Computed values

A surface Co atom (bonded to 7 Si, and to Mo of the adsorbate; 0.2 Å below the adsorbate-free surface's top heavy atom) beside reacted MoF6 (split into F4Mo (on Co and Si) and 2 × F (on Si)) on bare CoSi2(111), ending in a Si-Co-Si trilayer (coverage 0.91 per nm²) was studied in r²SCAN+rVV10 (remark: other products may be lower), where its shortest Co–Si bond equals 2.16 angstrom, its d_max(Co–Si) equals 2.70 angstrom and its Co–Mo(ads) bond length equals 2.23 angstrom.